{"formula": "eta2-AlCu", "sg": "C2/m", "xc": "GGA-PBE", "density of states within about 0.2 eV of the Fermi level [states/eV per atom]": 0.215}
{"formula": "γ-Si3N4", "sg": "Fd-3m", "case": "+1.6% biaxial strain in the (001) plane", "xc": "PBE+D3(BJ)", "calculated smallest direct gap [eV]": 3.036, "expt.": "unstrained Si3N4 (c (cubic), Fd-3m): band gap 4.8 eV"}
{"formula": "perovskite CsCdF3", "case": "+1.2% shear deformation between [001] and [110]", "xc": "GGA-PBE", "lowest optical phonon at the zone centre (negative if imaginary) [cm⁻¹]": 71.20, "mean electronic relative permittivity": 2.611, "long-wavelength refractive index (mean over directions)": 1.616}
{"formula": "HfWO5", "sg": "Pmc21", "xc": "PBE+U", "remark": "doubtful", "hole mass (harmonic mean over directions) [m_e]": 3.531}
{"formula": "InScZnO4", "sg": "R3m", "case": "(11-20) plane strained biaxially by +1.6%", "xc": "GGA-PBE", "calculated smallest direct gap [eV]": 1.721}
{"formula": "Y2TaNbO8", "sg": "C222", "xc": "HSE06@PBE", "calculated band gap [eV]": 4.0}
{"formula": "cubic PbVO3", "sg": "Pm-3m", "case": "at 12 GPa", "xc": "GGA-PBE", "remark": "doubtful", "largest spin moment on one atom [μB]": 0.323}
{"formula": "Zr3TiN4", "sg": "Pmmm", "xc": "DFT-LDA", "density of states within about 0.2 eV of the Fermi level [states/eV per atom]": 0.373}
{"formula": "La7Pd3", "sg": "P6_3mc", "xc": "GGA-PBE", "density of states within about 0.4 eV of the Fermi level [states/eV per atom]": 1.256}
{"formula": "MnCoB2", "sg": "Pmn21", "xc": "PET-OMat-S (machine-learned potential)", "bulk modulus [GPa]": 275}
{"formula": "CuCoSeTe", "case": "two-dimensional structure", "xc": "GGA-PBE", "remark": "doubtful", "work function [eV]": 4.6}
{"formula": "tetragonal GeS2", "sg": "I-42d", "xc": "RPBE+D3", "formation energy [eV/atom]": -0.4, "expt.": "GeS2 (phase not stated): formation enthalpy -125.4 kJ/mol (298 K)"}